DFT results

We ran r2SCAN ΔSCF on r2SCAN+rVV10 geometries on a surface Al atom (bonded to 6 Ni and 4 Al, and to N of the adsorbate; 0.1 Å above the adsorbate-free surface's top heavy atom) beside intact adsorbed NH2 on pristine NiAl(110) (coverage 1.08 per nm²) (remark: its lab check passed, but had no case like this; its calibration, in a metal, may not carry over) and found that its Al 2p3/2 BE (vs. E_F, one-point calibration to experiment) is 72.67 eV.
We ran r2SCAN+rVV10 on VCp2 adsorbed on hydroxylated α-Al2O3(0001), with 15.3 bridging OH per nm² (coverage 0.73 per nm², intact) (remark: not checked against measurements) and found that its electronic adsorption energy ΔE_ads, exothermic negative is -0.78 eV.
We ran rev-vdW-DF2 on the reaction 5 TiSi(s) + Si2Cl6(g) → 7/2 TiSi2(s) + 3/2 TiCl4(g) (remark: this method missed its lab check, putting depositions too far uphill) and found that its electronic energy change of the reaction, ΔE is -0.95 eV, its Gibbs free energy change at 200 °C for gaseous reactants and products each at 1 bar is -1.47 eV, its Gibbs free energy change at 300 °C for gaseous reactants and products each at 1 bar is -1.56 eV and its Gibbs free energy change at 400 °C for gaseous reactants and products each at 1 bar is -1.65 eV.
When the reaction O-H* + SiCl4 → O-SiCl3* + HCl (first ligand exchange) on hydroxylated TiO₂ (anatase) (001), 4.7 terminal OH/nm^2 (1.28 nm² cell) is calculated with RPBE//r2SCAN+rVV10 (remark: not checked against measurements; a more strongly bound state lies off this path), the reactant adsorption energy (negative if bound) is 0.24 eV.
We ran DFT-r2SCAN on an O atom (bonded to 1 In and 2 Ga; 2.66 Å from the defect) at an O vacancy holding one H (charge +1; as H on metal; the missing O was bonded to 3 In and 1 Ga; nearest metals Ga at 1.9 Å, In at 2.2 Å, In at 2.4 Å, In at 2.6 Å and Ga at 3.6 Å) in am-InGaZnO₄ (remark: not checked against measurements; a learned potential made the glass; without the cell's charged background, about 0.2 eV higher per unit of positive charge; with the core hole its sign may differ) and found that its initial-state O 1s core-level shift (CLS) from the mean O binding energy in the defect-free film is 0.39 eV and its initial-state oxygen 1s core-electron binding energy minus that of the same atom without the defect is 0.10 eV.
When an isolated O⁰–K⁰ atom pair (lowest electronic state found, spin-unrestricted) is calculated with scalar-relativistic ωB97M-V (remark: unlike r2SCAN's), the N↑ − N↓ at 0.15 Å separation is 1, the N↑ − N↓ at 0.2 Å separation is 1, the N↑ − N↓ at 0.25 Å separation is 1 and the N↑ − N↓ at 0.3 Å separation is 1.
We ran HSE06 on r2SCAN geometries on an In atom (neighbours O at 2.08, 2.14, 2.16, 2.24, 2.26 and 2.29 Å; nearest metal Ga at 2.99 Å; 2.6 Å from the defect) at interstitial H (charge +1; as a hydroxyl; nearest metals In at 2.6 Å, In at 2.7 Å, In at 2.7 Å, Ga at 2.9 Å and In at 3.0 Å) in amorphous oxide with a metal composition of In:Ga:Zn = 10:1:1 (remark: such values missed their lab check, which had only other elements; a learned potential made the glass) and found that its nuclear quadrupole interaction constant C_Q(¹¹⁵In) is -273 MHz and its electric-field-gradient (EFG) asymmetry η is 0.52.
We ran DD-r2SCAN on Tc on Hf's site in monoclinic HfO2 (space group P21/c) (net spin 1 μB at charge -4 and 0 μB at charge -5) (remark: one charge is never the lowest (negative U); such values missed their lab check) and found that its vertical photoluminescence energy for electron capture at charge -4 is 0.07 eV and its Franck-Condon photoionization energy for electron release from charge -5 is 1.82 eV.
When the gas-phase reaction SbH2(vinyl) → SbH2 + vinyl is calculated with a collision-limit estimate on CCSD(T)//PBE0-D3(BJ) (remark: not checked against measurements), the upper bound on log10(k∞/s⁻¹) at 200 °C is -11.3, the upper bound on log10(k∞/s⁻¹) at 300 °C is -6.2 and the upper bound on log10(k∞/s⁻¹) at 400 °C is -2.5.
We ran rev-vdW-DF2 on the reaction 3 Mo(PF3)6(g) + 2 SiH2Cl2(g) → Mo3Si(s) + SiCl4(g) + 18 PF3(g) + 2 H2(g) (remark: this method missed its lab check, putting depositions too far uphill) and found that its electronic energy change of the reaction, ΔE is 7.75 eV, its Gibbs free energy change at 200 °C for gaseous reactants and products each at 1 bar is -5.80 eV, its Gibbs free energy change at 300 °C for gaseous reactants and products each at 1 bar is -8.33 eV and its Gibbs free energy change at 400 °C for gaseous reactants and products each at 1 bar is -10.82 eV.
We ran r2SCAN ΔSCF on r2SCAN+rVV10 geometries on a C atom (in C11H25HfN3; bonded to 3 H and N; 3.0 Å above the adsorbate-free surface's top heavy atom; one of 5 alike) of reacted HfCp(NMe2)3 (turned into C11H25HfN3 (with H2 from the slab, on O)) on α-quartz SiO2(0001) with 9.7 geminal silanols per nm² (coverage 0.70 per nm²) (remark: its lab check passed, but had no case like this; other products may be lower) and found that its C 1s core-level binding energy (CLBE, from the surface's pre-adsorption vacuum level, aligned to one measured peak) is 291.83 eV.
We ran r2SCAN+rVV10 on the reaction N-H* + SiH3(nBu) → N-SiH2(nBu)* + H2 (SiH3(nBu) = butylsilane) on amorphous Si3N4 with 4.3 NH2 and 4.3 NH per nm² (1.16 nm² cell) (remark: not checked against measurements; its edge-sharing tetrahedra may be unusually reactive; one patch of a glass that a learned potential made; the slab has a lower form) and found that its energy of the adsorbed products relative to the separated reactants is -0.93 eV, its energy of the separated products relative to the separated reactants is -0.86 eV and its reaction energy for desorption of the gaseous product is 0.07 eV.